Q: What does vdW-DF give for a (001) film of MoNiB2 (thickness: approx. 13 Å, indexing: ordered cell, substitution: Ir for outermost Ni)?
A: The calculated VBM–CBM gap is 0.00 eV.

Q: What does mBEEF give for the (110) surface of Mg4Pd5Au in P4/mmm, no. 123 (9.1 Å thick layer)?
A: The work function is 4.29 eV.

Task: estimate the r2SCAN+D3(BJ) result for a sheet of SnS2 in R-3m, no. 166 (1-layer slab).
Answer: mh* (harmonic average over directions) 0.465 m0

Task: estimate the PBEsol result for WMo2Si6 in Fmmm, no. 69.
Answer: density of states N(E) averaged over approximately EF ± 0.2 eV 0.079 states/eV per atom, Hill-averaged shear modulus GH 194.5 GPa, Hill Young's modulus EH 452.5 GPa, ν (Hill average) 0.163, vL (polycrystal) 8.001 km s⁻¹ and transverse sound velocity vt of the polycrystalline aggregate 5.075 km s⁻¹

Task: estimate the PBEsol result for Ru substituting for Ir in TiIrCoAl in F-43m (1 in 8).
Answer: substitution energy 0.36 eV

Task: estimate the DD-r2SCANH result for CsRbZn2P2 in P-3m1.
Answer: calculated largest energy gap near the Fermi level 1.502 eV and calculated HOMO-LUMO gap 1.502 eV

Q: What does r2SCAN give for the (11-20) surface of GdTlSe2 in R-3m (6.2 Å film)?
A: The net magnetization is 1.75 μ_B/atom.

Q: What does LDA give for the (101) surface of Zr5NiZn4 in P4/mmm, no. 123 (9.6 Å thick layer) (remark: doubtful: it includes the strain energy of another functional's geometry)?
A: The E_surf is 2.04 J/m2.

Q: What does PBE0 give for palladium replacing lithium (Pd_Li) in Li2CrF6 in P4_2/mnm, no. 136 (1 out of 8)?
A: The calculated HOMO-LUMO gap is 2.203 eV, the total spin magnetic moment of the cell is 11 Bohr magnetons and the largest on-site spin moment is 2.570 Bohr magnetons.

Task: estimate the HSEsol result for the (010) surface of Pd2B in Pnnm, no. 58 (10.2 Å thick layer) (remark: doubtful: it includes the strain energy of another functional's geometry).
Answer: E_surf 1.83 J/m2

Q: What does r2SCAN+D3(BJ) give for a neutral Zr-on-Hf antisite (site 1 of 6) in Hf6Zr2C3N5 in Cm (48-atom cell)?
A: The density of states N(E) averaged over approximately EF ± 0.4 eV is 0.238 states/eV per atom.

Task: estimate the HSE06 result for a neutral B interstitial in Ca4Ag3Ge in R-3m (32-atom cell).
Answer: density of states N(E) averaged over approximately EF ± 0.4 eV 0.379 states/eV per atom